Calculated properties

[r²SCAN+rVV10] Zn/Sb co-substituted anatase TiO2 with 1 Zn and 2 Sb on the Ti sublattice per 8 f.u., lowest arrangement found, stress-free, space group P2, the ideal anatase cell's axes a ≤ b (remark: this method missed its lab check): soft-mode frequency along the a axis = 134 cm⁻¹, soft TO mode frequency for E ∥ b = 134 cm⁻¹, wavenumber of the soft transverse optical phonon polarised along c = 326 cm⁻¹, soft-mode dielectric strength normalised to the sum over all polar phonons (E ∥ a) = 0.15, fraction of the b-axis ionic permittivity due to the soft mode = 0.15, fraction of the c-axis ionic permittivity due to the soft mode = 0.32
[r²SCAN+rVV10] rutile TiO2 supercell (16 formula units) with 1 Sc and 1 Ta substituting for Ti atoms, lowest arrangement found, stress-free, space group Fmm2, the ideal rutile cell's axes a ≤ b (remark: this method missed its lab check; functionals disagree on how polar it is; the cell is polar, so this may be a frozen ferroelectric's response; its symmetry isn't settled; undoped rutile TiO2 comes out much too soft): soft-mode frequency along the a axis = 16 cm⁻¹, soft TO mode frequency for E ∥ b = 16 cm⁻¹, wavenumber of the soft transverse optical phonon polarised along c = 46 cm⁻¹, soft-mode dielectric strength normalised to the sum over all polar phonons (E ∥ a) = 0.56, fraction of the b-axis ionic permittivity due to the soft mode = 0.56, fraction of the c-axis ionic permittivity due to the soft mode = 0.79
[LDA] RP-structured Sr3Ti2O7, (001) film clamped to the lattice of LaNiO3, space group Ccce, the ideal Ruddlesden-Popper cell's axes a ≤ b (remark: the same calculation in r2SCAN+rVV10 missed its lab check; r2SCAN+rVV10 missed a lab check of how strain shifts anatase's soft mode): soft-mode frequency along the a axis = 172 cm⁻¹, soft TO mode frequency for E ∥ b = 172 cm⁻¹, wavenumber of the soft transverse optical phonon polarised along c = 219 cm⁻¹, soft-mode dielectric strength normalised to the sum over all polar phonons (E ∥ a) = 0.16, fraction of the b-axis ionic permittivity due to the soft mode = 0.16, fraction of the c-axis ionic permittivity due to the soft mode = 0.35
[r²SCAN+rVV10] CaZrO3 with the perovskite structure, (110) film at -2% biaxial strain, space group Pnma, pseudocubic axes a ≤ b (remark: this method missed its lab check; r2SCAN+rVV10 missed a lab check of how strain shifts anatase's soft mode): soft-mode frequency along the a axis = 199 cm⁻¹, soft TO mode frequency for E ∥ b = 199 cm⁻¹, wavenumber of the soft transverse optical phonon polarised along c = 107 cm⁻¹, soft-mode dielectric strength normalised to the sum over all polar phonons (E ∥ a) = 0.15, fraction of the b-axis ionic permittivity due to the soft mode = 0.15, fraction of the c-axis ionic permittivity due to the soft mode = 0.38
[GGA-PBEsol] anatase TiO2 with 1 Ga for Ti and 1 interstitial Li in 8 formula units, lowest arrangement found, stress-free, space group P222, the ideal anatase cell's axes a ≤ b (remark: the same calculation in r2SCAN+rVV10 missed its lab check): soft-mode frequency along the a axis = 62 cm⁻¹, soft TO mode frequency for E ∥ b = 62 cm⁻¹, wavenumber of the soft transverse optical phonon polarised along c = 76 cm⁻¹, soft-mode dielectric strength normalised to the sum over all polar phonons (E ∥ a) = 0.10, fraction of the b-axis ionic permittivity due to the soft mode = 0.10, fraction of the c-axis ionic permittivity due to the soft mode = 0.18
[LDA] La/F co-substituted anatase TiO2 with 1 La on the Ti sublattice and 1 F on the O sublattice per 8 f.u., lowest arrangement found, stress-free, space group Cm, the ideal anatase cell's axes a ≤ b (remark: the same calculation in r2SCAN+rVV10 missed its lab check; functionals give different space groups; the cell is polar, so this may be a frozen ferroelectric's response): soft-mode frequency along the a axis = 269 cm⁻¹, soft TO mode frequency for E ∥ b = 42 cm⁻¹, wavenumber of the soft transverse optical phonon polarised along c = 340 cm⁻¹, soft-mode dielectric strength normalised to the sum over all polar phonons (E ∥ a) = 0.35, fraction of the b-axis ionic permittivity due to the soft mode = 0.16, fraction of the c-axis ionic permittivity due to the soft mode = 0.13
[r²SCAN+rVV10] periodic (111) heterostructure of alternating SrTiO3 and CaZrO3 perovskite layers, 3 and 1 cation planes in turn, stress-free, space group R3, pseudocubic axes a ≤ b ≤ c (remark: this method missed its lab check; the cell is polar, so this may be a frozen ferroelectric's response; omits the quantum motion that keeps real SrTiO3 non-polar): soft-mode frequency along the a axis = 173 cm⁻¹, soft TO mode frequency for E ∥ b = 173 cm⁻¹, wavenumber of the soft transverse optical phonon polarised along c = 173 cm⁻¹, soft-mode dielectric strength normalised to the sum over all polar phonons (E ∥ a) = 0.27, fraction of the b-axis ionic permittivity due to the soft mode = 0.28, fraction of the c-axis ionic permittivity due to the soft mode = 0.15
[LDA] perovskite SrTiO3, (111) film at -2% biaxial strain, space group P-1, pseudocubic axes a ≤ b ≤ c (remark: the same calculation in r2SCAN+rVV10 missed its lab check; r2SCAN+rVV10 missed a lab check of how strain shifts anatase's soft mode; omits the quantum motion that keeps real SrTiO3 non-polar): soft-mode frequency along the a axis = 105 cm⁻¹, soft TO mode frequency for E ∥ b = 105 cm⁻¹, wavenumber of the soft transverse optical phonon polarised along c = 118 cm⁻¹, soft-mode dielectric strength normalised to the sum over all polar phonons (E ∥ a) = 0.59, fraction of the b-axis ionic permittivity due to the soft mode = 0.58, fraction of the c-axis ionic permittivity due to the soft mode = 0.81